DFT results

When CdGaNO₂Zn (P2₁) is calculated with r2SCAN, the hole eff. mass (directional harmonic avg.) is 1.139 m₀ and the ΔE_mix vs. Cmc21 Zn₂GaNO₂ and Cmc21 Cd₂GaNO₂ is 0.171 meV atom⁻¹.
When Nb₃Ta₂Zr (P4/mmm) is calculated with r2SCAN, the enthalpy of formation is 0.05 eV per atom.
We ran PBEsol on Ag₄CaP₂ (P4₂/mnm) and found that its elastic constant C33 is 141.5 GPa, its elastic constant C44 is 39.11 GPa, its Hill-averaged Poisson ratio is 0.331, its longitudinal wave velocity of the polycrystalline aggregate is 4.532 km s⁻¹, its S-wave velocity of the polycrystalline material is 2.280 km s⁻¹ and its Debye temperature from elastic constants is 290.8 K.
We ran SG4 on As substituting for Ge (4-fold site) in BaIrGe3 (I4mm) (1 in 15) and found that its average DOS within approximately ±0.4 eV of the Fermi level is 0.354 states/eV per atom.
When a Vac_{S}× center (site 7 of 8) in Hf₂S₈SnTa (P3m1) (48-atom cell) is calculated with HSE06+D3(BJ), the average DOS within approximately ±0.4 eV of the Fermi level is 0.205 states/eV per atom.
When a sheet of PSi (R3m) (4 layers) is calculated with HSE12 (remark: doubtful), the electron affinity is 4.27 eV.
When Hf₃N₄Sr (P6₃/mmc) is calculated with r²SCAN+SOC, the average DOS within approximately ±0.4 eV of the Fermi level is 0.240 states/eV per atom.
When a Bi_{Pt} center (site 3 of 3) in tetragonal AlPt₃ (P4/mbm) (1 in 24) is calculated with LAK (remark: doubtful: it includes the strain energy of another functional's geometry), the energy of substitution is 1.89 eV.
When Al₄Ba₂GaSi₃ (P4̄m2) is calculated with r2SCAN, the average DOS within approximately ±0.4 eV of the Fermi level is 0.334 states/eV per atom.
We ran PBEsol on F substituting for O in Sr3MgO (Pm-3m) (1 in 8) and found that its average DOS within approximately ±0.4 eV of the Fermi level is 0.715 states/eV per atom.
When the (0001) surface of Ir4Co (R-3m) (10.8 Å film) is calculated with PET-OMat-S (machine-learned potential), the surface energy γ is 2.27 J/m^2.
We ran PBEsol on a (100) slab of AlInMg (P4/nmm) (9.3 Å film) (remark: doubtful) and found that its average DOS within approximately ±0.2 eV of the Fermi level is 0.456 states/eV per atom.
We ran rVV10 on AlGa₃S₂Se₂ (P3m1) and found that its theoretical largest energy gap near the Fermi level is 1.023 eV and its theoretical HOMO-LUMO gap is 1.023 eV.
When a Vac_{Zn}× center (site 3 of 3) in GaSn₃Sr₂Zn₄ (P4̄m2) (30-atom cell) is calculated with HSE06, the average DOS within approximately ±0.4 eV of the Fermi level is 0.258 states/eV per atom.
We ran r2SCAN on BrCa₂H₃ (P3̄m1) and found that its Voigt–Reuss–Hill shear modulus is 29.26 GPa, its VRH-averaged elastic modulus E is 72.15 GPa, its elastic constant C11 is 89.23 GPa, its elastic constant C12 is 35.09 GPa, its elastic constant C13 is 17.33 GPa and its elastic constant C33 is 88.97 GPa.
We ran vdW-DF2 on Ge₄HfPd₂Zr (P4mm) and found that its average DOS within approximately ±0.4 eV of the Fermi level is 0.545 states/eV per atom.
We ran PBEsol on a (100) slab of PdY₃ (Pnma) (10.4 Å film) and found that its mean nearest-neighbour distance is 2.823 Å, its slab thickness d between the centres of the outermost atoms is 8.978 Å and its shortest interatomic distance d_min is 2.722 Å.
We ran r2SCAN on In₄STe₃ (Fmm2) (remark: doubtful: the cell and its end members may not have kept one structure) and found that its ΔE_mix vs. I4/mcm InTe and I4/mcm InS is 17.58 meV atom⁻¹.
We ran r²SCAN+SOC on Li substituting for Al in B2 RuAl (Pm-3m) (1 in 16) and found that its average DOS within approximately ±0.4 eV of the Fermi level is 0.795 states/eV per atom.
When a (010) slab of La₂PdZn (P2₁/m) (9.2 Å film) is calculated with rev-vdW-DF2, the average DOS within approximately ±0.2 eV of the Fermi level is 0.858 states/eV per atom.
When a (11-20) film of Pt2Zn4AlSi (about 10 Å thick (on the ordered crystal's own axes), with Pd for the outermost Pt) is calculated with PBEsol, the mean nearest-neighbour distance is 2.492 Å, the geometric thickness (center to center of the outermost atoms) is 8.620 Å and the substituent–host nearest-neighbor distance in the film is 2.327 Å.
When a (112̄0) slab of Br₂CaHg (R3̄m) (6.2 Å film) is calculated with HSE06, the surface energy γ is 0.19 J/m^2.
We ran HSE06 on a (101̄0) slab of N₃RuTa₂ (P6̄2m) (8.9 Å film) (remark: doubtful: it includes the strain energy of another functional's geometry) and found that its surface energy γ is 3.30 J/m^2.
We ran r²SCAN+SOC on Ca2CdAg (P4/mmm) and found that its theoretical bandgap is 0.00 eV.
We ran WC on a sheet of In₂Sb₄Se₄Te₅ (remark: doubtful) and found that its electron affinity is 4.77 eV.
We ran r2SCAN on Cd substituting for Sb in Zr10AlSnSb4 (I422) (25% Cd) and found that its lattice parameter a is 11.20 Å, its unit cell dimension c is 5.592 Å, its ⟨d_NN⟩ (dopant site, 10-fold coordination) is 3.075 Å and its atomic volume change ΔΩ/Ω_0 is 0.071 %.
We ran r²SCAN+rVV10 on MoVSe4 (Pmma) and found that its lattice parameter a is 12.85 Å, its b-axis lattice constant is 3.306 Å and its unit cell dimension c is 5.782 Å.
When Cl₆PdTl₂ (Fm3̄m) is calculated with PBEsol, the lattice parameter a is 9.662 Å.
When a Bi_{Sb} center in Ni₃Sb (Pm3̄n) (1 in 8) is calculated with r2SCAN (remark: doubtful: the cells may differ in a second way, such as a distortion that only some of them made, so their differences needn't come from the stated change), the ⟨d_NN⟩ (dopant site, 12-fold coordination) is 2.716 Å and the atomic volume change ΔΩ/Ω_0 is 1.151 %.
When Pd substituting for Nb in D022 NbAl3 (I4/mmm) (1 in 9) is calculated with WC, the average DOS within approximately ±0.4 eV of the Fermi level is 0.202 states/eV per atom.
We ran PBEsol on Cu substituting for In in TiAl3-type Pd3In (I4/mmm) (1 in 8) (remark: doubtful) and found that its energy of substitution is 1.90 eV.
We ran PBEsol on a Si_{Ga} center in MAX-phase CGaV₂ (1 in 8) and found that its average DOS within approximately ±0.4 eV of the Fermi level is 0.563 states/eV per atom.